We ran GGA-PBEsol on In6GaAlP8 in Pm, monoclinic and found that its m_e* is 0.11 mₑ.
When A15 Nb3Ga in Pm-3n is calculated with GGA-PBE, the cell parameter a is 5.180 Å, the calculated density is 8.327 g cm⁻³ and the average nearest-neighbor distance is 2.666 Å. As measured, it has a = 5.176 Å (A15).